First-principles data

r2SCAN meta-GGA gives the Rb4Hg2O(010) surface (C2/m, No. 12) (film thickness 6.3 Å) an average nearest-neighbor distance ⟨d_NN⟩ of 2.717 Å, a vertical distance between the film's topmost and bottommost nuclei of 5.775 Å and a shortest nearest-neighbor distance of 2.478 Å.